{"compound": "diamond (carbon)", "system": "substitutional Hf", "method": "hybrid DFT (HSE06)", "remark": "spin-orbit coupling matters here, and is left out; less sure for a partly filled d or f shell; the host's gap may be too narrow", "transition level above valence band (+1/0) [eV]": 0.50, "transition level below conduction band (+1/0) [eV]": 4.80}
{"compound": "cubic Y2O3", "space_group": "Ia-3", "system": "Zn on Y's site, on the 24d site with 6 O neighbours at a mean 2.28 Å", "method": "r2SCAN with HSE06 band edges + a polaron self-interaction correction", "remark": "the host's gap may be too narrow; the carriers probably lie mostly on the host's atoms; this method missed its lab check", "transition level above valence band (0/-1) [eV]": 1.43, "transition level below conduction band (0/-1) [eV]": 4.23}